According to r2SCAN+rVV10, butylamine adsorbed on amorphous SiO2 with a methylated surface, used as a model of SiOCH, having 2.8 Si-CH3 and 1.4 OH per square nanometer (in-plane cell area 1.45 nm²) (remark: one patch of a glass that a learned potential made; the slab may have a lower form) has a shortest N–H distance between the molecule and the surface (N in the molecule, H in the surface) of 1.64 Å, a shortest H–O distance between the molecule and the surface (H in the molecule, O in the surface) of 2.20 Å and a total Bader charge of the adsorbed molecule of 0.09 e.